Calculated properties

r²SCAN+rVV10 predicts that the Ta$_{2}$Te$_{3}$(20-1) (C2/m)/LaCu$_{2}$(10-11) (P6/mmm) interface has a separation work of 1.19 J/m², a shortest interfacial contact distance of 2.62 Å and a junction contact potential of 1.63 eV.
r²SCAN+rVV10 predicts that the CuAl$_{2}$(211) (I4/mcm)/NiTe$_{2}$(0001) (P-3m1) interface has a separation work of 1.18 J/m², a shortest interfacial contact distance of 2.47 Å and a junction contact potential of -0.445 eV.
r²SCAN+rVV10 gives the Fe(110) (Im-3m)/CsS(011) (Immm) interface (remark: this method failed a lab check: work of separation) a separation work of 1.47 J/m².
r²SCAN+rVV10 predicts that the Re(0001) (P6$_{3}$/mmc)/BaMg$_{2}$Sb$_{2}$(0001) (P-3m1) interface (remark: this method failed a lab check: work of separation) has a separation work of 2.13 J/m².
r²SCAN+rVV10 predicts that the NiAl(111) (Pm-3m)/PdCu$_{3}$(110) (Pm-3m) interface, coincidence cell 4 has a separation work of 4.05 J/m², a shortest interfacial contact distance of 2.38 Å and a junction contact potential of -0.0827 eV.
r²SCAN+rVV10 gives a Bi(0001)/TiO2-terminated BaTiO$_{3}$(001) stack (remark: this method failed a lab check: a work of adhesion's change between two substrates) an ideal work of separation (W$_{sep}$) of 0.460 J/m², a W$_{adh}$ (upper limit 2 × metal surface energy) of 0.461 J/m² and an equilibrium contact angle of 61.1 degrees.
r²SCAN+rVV10 predicts that a Cu(001)/TiC(001) stack has an ideal work of separation (W$_{sep}$) of 2.54 J/m², a W$_{adh}$ (upper limit 2 × metal surface energy) of 2.54 J/m², an equilibrium contact angle of 75.1 degrees and an interfacial separation of 2.03 Å. As measured, Cu on TiC has a work of adhesion of 0.723 J/m² (ceramic, 1373 K, liquid Cu, after 180 min, literature surface tension, sessile drop contact angle).
r²SCAN+rVV10 gives P3121 Se(10-10) on P63mc CdS(10-10) a separation work of 0.285 J/m², a shortest interfacial contact distance of 3.02 Å and an interface dipole of -0.375 eV.
r²SCAN+rVV10 gives the RuSi(100) (P2$_{1}$3)/MgF$_{2}$(100) (P4$_{2}$/mnm) interface a separation work of 0.584 J/m², a shortest interfacial contact distance of 2.22 Å and an interface dipole of -0.268 eV.
r²SCAN+rVV10 predicts that the WC(10-10) (P-6m2)/TaON(11-1) (P2$_{1}$/c) interface (remark: this method failed a lab check: work of separation) has a separation work of 1.87 J/m².
r²SCAN+rVV10 predicts that the YB$_{4}$(100) (P4/mbm)/Sb$_{2}$TeSe$_{2}$(0001) (R3m) interface (remark: this method failed a lab check: work of separation) has a separation work of 1.60 J/m².
r²SCAN+rVV10 predicts that R-3m TlBiS2(0001) on R-3m Bi2Se3(0001) has a separation work of 0.250 J/m², a shortest interfacial contact distance of 3.43 Å and an interface dipole of -0.294 eV.
r²SCAN+rVV10 gives the MgAg(110) (Pm-3m)/FeCo(110) (Pm-3m) interface a separation work of 2.88 J/m², a shortest interfacial contact distance of 2.68 Å and a junction contact potential of -0.843 eV.
r²SCAN+rVV10 predicts that the Nb$_{2}$B$_{3}$(010) (Cmcm)/Au(100) (Fm-3m) interface has a separation work of 3.36 J/m², a shortest interfacial contact distance of 2.68 Å and a junction contact potential of -1.15 eV.
r²SCAN+rVV10 gives Fm-3m Al(100) on P212121 Ag2SiO3(001) (remark: this method failed a lab check: work of separation) a separation work of 2.44 J/m².
r²SCAN+rVV10 gives the TiSb$_{2}$(101) (I4/mcm)/Cu$_{2}$ZnSnS$_{4}$(100) (I-4) interface (remark: this method failed a lab check: work of separation) a separation work of 1.15 J/m².